Computed values

Crystal & Space group & Case & Functional & Result \\
\hline
cubic perovskite CsCdBr3 & Pm-3m & Au substituting for Cd, 25% Au & r²SCAN & lattice constant a 5.574 Å; mean distance from the doped site to its 6 nearest neighbours 2.766 Å; change in volume per atom 1.536 % \\
indium gallium aluminum oxide (In$_{2}$GaAlO$_{6}$) & P$\bar{6}$m2, No. 187 & substitutional Pb on the In site, 1-in-6 replacement & GGA-PBEsol & lattice constant a 3.312 Å; lattice constant c 12.04 Å; mean distance from the doped site to its 6 nearest neighbours 2.320 Å; change in volume per atom 2.103 % \\
HgZn$_{2}$S$_{2}$Se & P3m1, No. 156 & substitutional Te on the Se site (next to 4 Hg), 1-in-6 replacement & GGA-PBE & lattice constant a 4.004 Å; lattice constant c 20.36 Å; mean distance from the doped site to its 4 nearest neighbours 2.853 Å; change in volume per atom 0.691 % \\
LiB$_{4}$Ge & Pmmm, No. 47 & substitutional Zn on the Li site, 1-in-4 replacement & GGA-PBE & lattice constant a 3.045 Å; lattice constant b 3.587 Å; lattice constant c 5.231 Å; mean distance from the doped site to its 12 nearest neighbours 2.507 Å; change in volume per atom -0.135 % \\